BaCd2 intermetallic [Imma], Rb incorporated on the Ba sublattice (RbBa), 1 of 8 replaced
functional: DFT-r2SCAN
unit cell dimension a: 5.301 Å
cell length b: 8.527 Å
lattice parameter c: 8.486 Å
average distance from the impurity site to the 16 nearest atoms: 3.870 Å
volumetric strain based on volume per atom: 0.418 %

CuInSnS4 [Imma]
functional: DFT-r2SCAN
unit cell dimension a: 7.428 Å
cell length b: 7.465 Å
lattice parameter c: 10.51 Å